Formula & Case & Functional & Remark & Result \\
\hline
amorphous InGaZnO$_4$ (a-InGaZnO$_4$) & O atom (bonded to 1 In, 1 Ga and 1 Zn at 1.84 to 2.13 Å) (the higher in coupling of 2 such), sample 5, generated by quenching, no defect introduced & HSE06 on r²SCAN geometries & such values missed their lab check; a learned potential made the glass & electric quadrupole coupling constant C_Q of the O-17 nucleus 4.05 MHz \\
a-HfO$_2$ surface, no adsorbates & reaction Hf* + 4 CF3COOH(g) → Hf vacancy holding 4 H + Hf(CF3COO)4(g) at a top Hf atom (originally bonded to 5 O), simulation cell with a 1.19 nm² cross-section parallel to the surface & rev-vdW-DF2//r²SCAN+rVV10 & r2SCAN+rVV10 missed its lab check on which materials etch; one patch of a glass that a learned potential made & net reaction energy per atom removed -2.82 eV \\
reaction TiCpCl3(g) + 7/2 SiH4(g) → TiSi2(s) + 3/2 SiCl2(g) + 5/2 C2H4(g) + 9/2 H2(g) & - & RPBE//rev-vdW-DF2 & this method missed its lab check, putting depositions too far uphill & E$_{elec}$(products) − E$_{elec}$(reactants) 2.28 eV; Gibbs reaction energy at 200 °C, all gases at 1 bar each -0.22 eV; Gibbs reaction energy at 300 °C, all gases at 1 bar each -0.75 eV; Gibbs reaction energy at 400 °C, all gases at 1 bar each -1.28 eV \\
Rh(PF$_3$)$_2$(a) → Rh(PF$_3$)(a) + PF$_3$(a) on the rhodium (211) surface & - & rev-vdW-DF2 & the saddle is mainly another motion than the bond's breaking & r(Rh···P) of the scissile bond in the transition structure 2.31 angstrom; transition-state imaginary-mode wavenumber with immobile slab atoms, sign dropped 41 cm-1; net QTAIM charge on the adsorbate in the transition state -0.15 e; zero-point energy correction to the forward activation energy -0.02 eV \\